DFT results

(3-aminopropyl)triethoxysilane adsorbed on hydroxylated anatase TiO2(001), with 4.7 terminal OH per nm², molecular adsorption, coverage 0.78 nm⁻²
functional: RPBE-D3//r²SCAN+rVV10
remark: not checked against measurements; the real surface's reconstruction is left out
electronic adsorption energy ΔE_ads, exothermic negative: -1.81 eV

elementary step CNH2* + * → CNH* + H* on Ru(10-15)
functional: r²SCAN+rVV10//rev-vdW-DF2
remark: the same calculation in rev-vdW-DF2 missed its lab check
forward barrier Ea,fwd, referenced to the adsorbed reactant: 0.83 eV

w-AlN with 25% B on the cation sublattice, ordered as complete columns parallel to c, variable-cell relaxation to zero stress, Al36B12N48 supercell, single-domain state
functional: r²SCAN+rVV10
remark: not checked against measurements
elastic stiffness coefficient c11 (Voigt notation): 457 GPa
elastic stiffness coefficient c12 (Voigt notation): 155 GPa
elastic stiffness coefficient c13 (Voigt notation): 129 GPa
elastic stiffness coefficient c33 (Voigt notation): 384 GPa
elastic stiffness coefficient c44 (Voigt notation): 146 GPa

amorphous InGaZnO4 (cooled at 270 K/ps), In atom (neighbours O at 2.10, 2.16, 2.22, 2.23, 2.24 and 2.27 Å; nearest metal Zn at 3.10 Å; 5.0 Å from the defect) at an O vacancy (charge +1; the missing O was bonded to 2 In, 1 Ga and 1 Zn; nearest metals Ga at 1.9 Å, Zn at 2.0 Å, In at 2.2 Å, In at 2.3 Å and Ga at 3.7 Å)
functional: HSE06 on r²SCAN geometries
remark: not checked against measurements; a learned potential made the glass; it may ionize in a larger cell; this method's Ga and In couplings were 30 to 70% too small in two measured radicals; the isotropic part lacks core polarization; this form is never the stable one in HSE06
¹¹⁵In isotropic hyperfine coupling constant: 248 MHz
smallest-magnitude principal value of the ¹¹⁵In hyperfine tensor: 244 MHz
second-strongest principal hyperfine coupling to the indium-115 nucleus: 245 MHz
¹¹⁵In A-tensor principal value (largest by absolute value): 255 MHz

system of two uncharged Sc atoms in free space, interaction energy as a fraction of the bare internuclear repulsion, lowest state identified
functional: scalar-relativistic r²SCAN
remark: not checked against measurements
screening function φ(0.5 Å): 0.0712
screening function φ(0.6 Å): 0.0505
screening function φ(0.7 Å): 0.0350
screening function φ(0.8 Å): 0.0236
screening function φ(0.9 Å): 0.0167
screening function φ(1 Å): 0.0123

2H-molybdenum(IV) sulfide, Sn substitutional on S (Sn_S)
functional: HSE06
transition level ε(-1/0) measured from the VBM: 0.63 eV
transition level ε(-1/0) measured down from the CBM: 0.82 eV
transition level ε(-2/-1) measured from the VBM: 1.03 eV
transition level ε(-2/-1) measured down from the CBM: 0.42 eV

a single Ru adatom on TiN(111), with a full layer of NH in the places of the next N
functional: r²SCAN+rVV10
remark: an idealized termination
nearest-neighbor H distance at the saddle point of the minimum-barrier hop: 1.61 Å
elevation above the unadsorbed surface's outermost atom at the activated state of the easiest hop: 0.27 Å
Bader charge at the transition state of the lowest-barrier hop: 0.69 e
abs(ms) of the adatom from Hirshfeld partitioning, saddle point of the lowest-barrier hop: 0.21 Bohr magnetons

SiH3CHSiH3 + H⁺ + 2e⁻ channel in the electron ionization of gas-phase CH2(SiH3)2, parent molecule: 1,3-disilapropane
functional: B2GP-PLYP-D3(BJ)//ωB97X-D3(BJ)
remark: not checked against measurements
thermochemical threshold at 0 K: 17.70 eV

(-111) face of bare monoclinic HfO2, ordered monolayer of the carboxylic acid C9H18O2 (R-COOH → RCOO* + H*, R = octyl, H* on a surface anion)
functional: optB88-vdW on rev-vdW-DF2 geometries
remark: this kind of calculation missed its lab check
energetically most favourable coverage on a per-molecule basis, of 2.29 and 4.58: 2.29 molecules/nm²

clean Ge(001)-2×1, reaction Sn (adatom) + Ge (top layer) → Sn (top layer) + Ge (adatom) (an adatom's exchange into the top layer), 2.56 nm² cell
functional: rev-vdW-DF2//r²SCAN+rVV10
remark: not checked against measurements; its electronic state is in doubt
activation energy Ea: 0.60 eV
reverse barrier: 0.34 eV

gas-phase dissociative electron attachment e⁻ + Ir(hfac)(CO) → Ir(hfac)⁻ + CO, hfac: hexafluoroacetylacetonato
functional: B2GP-PLYP-D3(BJ)//ωB97X-D3(BJ)
remark: not checked against measurements
thermochemical threshold at 0 K: 1.63 eV

CoSi2 (space group Fm-3m), randomly placed interstitial O atoms, 12.1 per 100 lattice sites
functional: PBEsol
Fermi-level DOS per atom: 0.27 states/(eV atom)

C impurity at the Sigma 11 (113) symmetric tilt boundary about [1-10] in fcc Ir, solute on the Ir site 0.5 Å away from the interface plane, boundary area of 0.86 nm² per solute atom
functional: r2SCAN
remark: this method missed its lab check; the solute relaxes over 1 Å off that site
segregation energy with respect to the interstitial solute in bulk Ir (negative if bound): -0.04 eV

reaction HI* → H* + I* on N-terminated ε-TaN(10-11)
functional: r²SCAN+rVV10//rev-vdW-DF2
remark: not checked against measurements
ΔE of reaction with adsorbates at infinite separation: -2.71 eV

Rh (space group Fm-3m), free-standing 0.44 nm thick (111) film, 2 atomic layers
functional: r2SCAN
remark: this method missed its lab check on elements' work functions; the relaxation wasn't fully converged; magnetic here, unlike the bulk, perhaps spuriously
work function Φ: 5.19 eV

the reaction CH3NCH2CH2N* → CH2NCH2CH2N* + H* on Al/Ni-terminated NiAl(110)
functional: rev-vdW-DF2
transition-state C–H bond length for the bond being broken: 1.79 Å
abs(ν_imag) at the TS, rigid slab: 546 cm^-1
net adsorbate charge at the transition state from Bader analysis: -1.76 e
ZPVE correction to the forward barrier height: -0.17 eV